## Ag3TeI in Pc
HSE06 results
theoretical least direct gap: 1.81 eV

## chalcopyrite BeGeAs2
HSE06 results
volume: 20 Å³/atom

## AlVO4 (aluminium orthovanadate) in Cmm2
HSE06 results
theoretical band gap: 3.0 eV

## LaZnPO in R-3m, temperature: 300, grain: 20
r2SCAN results
lattice thermal conductivity in its best direction at 300 K by the Boltzmann equation in r2SCAN: 10.16 W/(m K)
mean lattice thermal conductivity with one isotope of each element at 300 K by the Boltzmann equation in r2SCAN: 8.85 W/(m K)
share of the heat-carrying phonons' scattering that is by four-phonon collisions at 300 K by the Boltzmann equation in r2SCAN: 6 %
free path beyond which half of the heat is carried at 300 K by the Boltzmann equation in r2SCAN: 75.9 nm